Computed values

According to HSE06 ΔSCF on r2SCAN geometries, the metal atom (of those within 4 Å) whose 1s level changes most at interstitial H (charge +1) in a-In-Zn-O (cation ratio In:Zn = 1:1) (remark: not checked against measurements; a learned potential made the glass; some sites include a lasting rearrangement of the glass) has a dispersion (1 s.d.) of indium 3d core-level shifts among the 14 such sites occupied by indium of 0.16 eV.
At the r2SCAN ΔSCF level, a metal with a share of the trapped electrons at an O vacancy holding one H (charge -1; with two electrons trapped on metals) in a-In–Ga–Zn–O with cation ratio In:Ga:Zn = 1:1:4 (remark: not checked against measurements; a learned potential made the glass; most sites may ionize in a larger cell; some sites include a lasting rearrangement of the glass; most sites are probably less stable than at charge +1) shows a dispersion (1 s.d.) of indium 3d core-level shifts among the 15 such sites occupied by indium of 0.27 eV and a dispersion (1 s.d.) of zinc 2p core-level shifts among the 14 such sites occupied by zinc of 0.19 eV.